Ca2Pd3O8 in C2/m by r2SCAN+U -> magnetic moment 0.0 μB per atom
ordered Zr<sub>0.5</sub>Ti<sub>0.5</sub>N in P4/mmm, no. 123 by r2SCAN -> polarization contrast in reflectance at 633 nm 0 points, imaginary part of the interband dielectric function averaged over 800–2500 nm 3.8, spectrally averaged (700–1350 nm) volume-normalised absorption of a small nanosphere in water 1.65 μm² per μm³, spectrally averaged (400–700 nm) volume-normalised absorption of a small nanosphere in water 49.3 μm² per μm³
AgGaGeS<sub>4</sub> in I-4, no. 82 by strained cells' stresses (r2SCAN) -> longitudinal elastic stiffness given to AMSET 65 GPa
Ti<sub>2</sub>V in I4/mmm, no. 139 by Meep, on r2SCAN -> wire-grid PER at 365 nm 39.7 dB, optical transmission through the wire-grid polarizer (WGP) at 365 nm 64 %
AcS<sub>3</sub>Si in P2<sub>1</sub>/c, no. 14 by r2SCANh -> high-frequency dielectric constant ε<sub>∞</sub> 5.13, lowest optical phonon frequency at Γ 57 1/cm, highest phonon frequency at Γ with the non-analytical term correction 601 1/cm
BiSbTe<sub>2</sub> in P3m1, no. 156 by rev-vdW-DF2 -> volume per atom 34 A^3/atom
MoRuV<sub>2</sub> in Fm-3m, no. 225 by r2SCAN -> formation energy per atom -0.3 eV/atom
MgCd2ZnSe4 in I-4 by Boltzmann equation in the hybrid HSE06 -> relative weight of the Wigner coherence term in κ<sub>lat</sub> at 300 K (BTE with the HSE06 hybrid functional) 1.40 %, highest-to-lowest directional ratio of lattice thermal conductivity κ<sub>l</sub> at 300 K obtained by solving the BTE with HSE06 1.11, HSE06 Boltzmann-transport lattice thermal conductivity κ<sub>l</sub> along the poorest-conducting direction at 300 K 5.65 W/m·K, mean ratio of phonon linewidth to phonon frequency at 300 K from the Boltzmann equation with HSE06 force constants 1.20 %, average lattice thermal conductivity at 300 K (HSE06) 6.07 W/m·K